Within PBEsol on HSE06 geometries, a substitutional yttrium impurity at the lanthanum site in hexagonal lanthanum sesquioxide (charge -1, spin 1/2, about Cs symmetry, nucleus: La with 7 O at 2.35 to 2.83 Å, 3.83 Å from the atom with the most spin, mean of 2 alike) (remark: hardly checked against measurements for such a metal; the defect's images may have set the spin's place; the orbital term is left out, and may be large; the isotropic part lacks core polarization) is found to have an A_iso(¹³⁹La) of -0.97 MHz and an anisotropic ¹³⁹La hyperfine coupling constant b (A∥ = a + 2b) of 4.06 MHz.